| Formula | Theory | Remark | Thermochemical threshold energy at 0 K [eV] |
|---|---|---|---|
| gas-phase dissociative ionization e⁻ + SiMe2(tBu) → SiMe2 + tBu⁺ + 2 e⁻ | B2GP-PLYP-D3(BJ)//ωB97X-D3(BJ) | not checked against measurements | 9.02 |